Computed values

Calculations on interstitial H near the interface of pseudomorphic Si on Si0.75Ge0.25(001) (6.8 Å into the Si from interface 1, bonded to 2 Si at charge +1, bonded to 1 Si at charge -1) with HSE06 hybrid DFT (remark: one site in one model; shallow levels aren't counted; its depth differs with its charge) yield a thermodynamically stable charge state for EF at the Si0.75Ge0.25 valence band maximum of 1 e and a q(EF = E_CBM), Si0.75Ge0.25 of -1 e.